Computed values

| compound | space group | case | theory | remark | result |
|---|---|---|---|---|---|
| La11Ni4In9 | No. 65 | +2.25% shear strain between [001] and [010] | GGA-PBEsol | - | N(E) within ~0.4 eV of E_F 0.738 states/eV per atom; E_strain 1.592 meV per atom; tangential stress 0.865 GPa |
| NiMn2Se4 | No. 227 | - | DFT-LDA | doubtful | N(E) within ~0.4 eV of E_F 0.625 states/eV per atom; spin polarization near E_F 10.34 %; highest spin magnetic moment among all atomic sites 3.273 μ_B |
| Ba6VSiO10 | No. 121 | - | GGA-PBEsol | - | N(E) within ~0.4 eV of E_F 0.175 states/eV per atom; spin polarization near E_F 87.67 %; highest spin magnetic moment among all atomic sites 0.824 μ_B |
| ZrPt3Se8 | C2/m | +3% uniaxial strain along [001], other dimensions held | GGA-PBE | - | N(E) within ~0.4 eV of E_F 0.251 states/eV per atom |
| Nb8C5N | Cmmm | - | r²SCAN | - | N(E) within ~0.4 eV of E_F 0.386 states/eV per atom |
| Fe2Co21B6 | No. 225 | - | GGA-PBE | - | N(E) within ~0.4 eV of E_F 1.062 states/eV per atom; spin polarization near E_F -51.19 %; highest spin magnetic moment among all atomic sites 2.816 μ_B |
| ordered Sn0.25Ge0.75 | No. 12 | - | GGA-PBE | - | N(E) within ~0.4 eV of E_F 0.076 states/eV per atom; relative energy E_rel (reference: P-4m2 ordering) -4.185 meV per atom |
| NbWMo2S8 | No. 187 | - | DFT-LDA | - | N(E) within ~0.4 eV of E_F 0.186 states/eV per atom |